First-principles data

With r2SCAN, we obtain for NiNbB (space group #63) (r2SCAN structure, axes c < a < b) an average Fermi velocity of 3.78 ×10⁵ m/s.

With r²SCAN+rVV10, we obtain for a 5-atom Ir cluster on β-Si3N4(10-10) with 4.5 NH2 and 4.5 NH per nm² (unreacted with the surface) (remark: this method missed its lab check; may include a change of the surface itself; rests on an intact structure that is metastable against reacting with the surface; the flat form isn't level) an energy of the heaped or upright form less the flat-lying form of -0.53 eV.

With PBEsol on HSE06 geometries, we obtain for a vacancy of As next to interstitial H in zinc-blende GaAs (space group F-43m) (charge +1, spin 1/2, about Cs symmetry, nucleus: As with 4 Ga at 2.44 to 2.48 Å, 2.48 Å from the atom with the most spin, mean of 2 alike) (remark: this charge is never the stable one) a quadrupole coupling constant e²qQ/h of ⁷⁵As of 26.8 MHz and an integrated spin magnetization in the atom's Voronoi volume of 0.033 electrons.

Calculations on the reaction cyclo[CH(O)CHCH2CHCHCH]* → cyclo[CH(O)CHCHCHCHCH]* + H* on Ir(111) with rev-vdW-DF2 yield a r(C···H) of the scissile bond in the transition structure of 1.60 Å, an absolute value of the transition-state imaginary frequency, frozen slab of 822 cm^-1, a Bader charge on the adsorbate in the transition state (net) of -0.48 e and a zero-point energy contribution to the forward activation barrier of -0.17 eV.

With B3LYP-D4/C-PCM with no outer waters, we obtain for [RuO$_3$(OH)$_2$]²⁻(aq) (trigonal bipyramidal, triplet) a maximum harmonic vibrational wavenumber of 3791 cm^-1.

With unimolecular rate theory on ωB97M-V//PBE0-D3(BJ), we obtain for gaseous W(C6H6)2 (10 Pa in 100 Pa of N2) (remark: this method missed its lab check on main-group rates; the fastest channel needs a change of spin, so may be far slower; a ground state's spin is unsure) an upper bound on the total one-step unimolecular decomposition rate constant, as log10(k/s⁻¹), at 100 °C of -34.4, an upper bound on the total one-step unimolecular decomposition rate constant, as log10(k/s⁻¹), at 200 °C of -22.9, an upper bound on the total one-step unimolecular decomposition rate constant, as log10(k/s⁻¹), at 300 °C of -15.5, an upper bound on the total one-step unimolecular decomposition rate constant, as log10(k/s⁻¹), at 400 °C of -10.2 and a T(k$_{tot}$,upper = 0.01 s⁻¹) for one-step unimolecular decomposition of 660 °C.

Calculations on the gas-phase reaction VCl3(SMe) → VCl3 + SMe with ωB97M(2)//PBE0-D3(BJ) (remark: not checked against measurements) yield a bond dissociation enthalpy (BDE) at 298 K of 250.5 kJ mol⁻¹.

With PBE0-D3(BJ)//ωB97X-D3(BJ), we obtain for gaseous ZnCl(OiPr) (name: chloro(isopropoxo)zinc) (remark: not checked against measurements; the ion is at best metastable) an AIE of 9.21 eV.

Calculations on an O atom (neighbours Zn at 1.96 Å (which has 4 O), Zn at 2.03 Å (4 O), In at 2.19 Å (6 O), In at 2.23 Å (6 O); 2.58 Å from the defect) at an O vacancy (charge +2; the missing O was bonded to 1 Ga and 2 Zn; nearest metals Zn at 2.2 Å, Ga at 2.5 Å, Zn at 2.8 Å, Ga at 3.1 Å and Ga at 3.5 Å) in amorphous InGaZnO4 (1 eV broadening, energy scale calibrated to ZnO's measured peak) with LAK with a full core hole on r²SCAN geometries (remark: such values missed their lab check; a learned potential made the glass) yield an oxygen K-edge XAS onset (0.25 Mb cross-section threshold) of 531.65 eV, a center of gravity of the O K-edge absorption from 528 to 548 eV of 538.43 eV, an energy of the 1st of 3 peaks in the oxygen K-edge X-ray absorption spectrum of 533.5 eV, a photon energy of O K-edge absorption peak 2 of 3 of 538.3 eV and an energy of the 3rd of 3 peaks in the O K-edge XAS spectrum of 542.3 eV.

Calculations on arsenic replacing silicon at the intrinsic stacking fault on the (111) plane in Si (space group #227) (charge +1) with PBEsol on rescaled r²SCAN geometries (VASP) (remark: not checked against measurements; may be wrong, to judge by measurements) yield an E$_{seg}$ at the site nearest the fault plane, negative for binding of 0.002 eV and a ΔE$_{seg}$ (most favorable site near the fault, negative = segregation favored) of -0.006 eV.

With ωB97M-V//ωB97X-D3(BJ), we obtain for the gas-phase dissociation GaBr3(thf)⁻ (in loosely held pieces) → GaBr3⁻ + THF (thf: tetrahydrofuran) (remark: not checked against measurements) a dissociation energy at 0 K of 0.29 eV.

Calculations on a cobalt interstitial defect ($\mathrm{Co_{i}}$) in Al$_7$GaN$_8$ (space group #8) (an ordered alloy, in the growth that favours it most, with chemical potentials relative to the elements of -0.12 eV for Co) with r²SCAN with HSE06 band edges (remark: a lower state may be missing; an unsure finite-size correction; not checked against measurements) yield an E$_f$(q = +3, E$_F$ = E$_{VBM}$) of 0.25 eV.